Computed values

With r2SCAN, we obtain for a vacant Si site near the interface of SiO<sub>2</sub> on 4H-SiC(11-20) (6.8 Å into the 4H-SiC from interface 1, at a site bonded to 4 C) (remark: one site in one model; the defect moves or rebonds away from this site; the same calculation in HSE06 missed its lab check) a thermodynamic transition level ε(+2/+1) relative to the 4H-SiC valence band maximum of 0.82 eV, a thermodynamic transition level ε(+1/0) relative to the 4H-SiC valence band maximum of 1.73 eV and a thermodynamic transition level ε(0/-1) relative to the 4H-SiC valence band maximum of 1.21 eV.